Computed values

Task: estimate the r2SCAN+rVV10 result for an isolated slab with 3 metal-atom layers built from bulk P42/nmc Hf0.5Zr0.5O2 in the (100) orientation (Miller indices referred to a 3.6 × 3.6 × 5.2 Å cell, alternating Hf and Zr planes, clean surface) (remark: not checked against measurements; the film left that phase as it relaxed, and what it became depends on the search).
Answer: cation sublattice layer spacing L1–L2 (L1 at the face with the higher vacuum level E_vac) 1.646 Å and cation sublattice layer spacing L2–L3 (L1 at the face with the higher vacuum level E_vac) 1.663 Å